Simulation summary

Ti4Ir2Co (R-3m) | DFT-r2SCAN | N(E) within ~0.4 eV of E$_{F}$: 0.691 states/eV per atom | spin polarization around the Fermi energy: 26.80 % | largest single-site spin moment (m$_{max}$): 1.471 Bohr magnetons
CuFeCoSn2 (Pmma) | vdW-DF2 | N(E) within ~0.4 eV of E$_{F}$: 0.971 states/eV per atom | spin polarization around the Fermi energy: -17.21 % | largest single-site spin moment (m$_{max}$): 1.734 Bohr magnetons